compound  case  method  remark  binding energy of the complex (positive means attraction) for Zr_Hf (q = 0) + V_Hf (q = -1) → (Zr_Hf-V_Hf) (q = -1) [eV]
monoclinic HfO2  Zr-on-Hf substitution paired with the Hf vacancy  PBE0  the host may rearrange around Zr_Hf–v_Hf(-1); the host may rearrange around v_Hf(-1)  0.09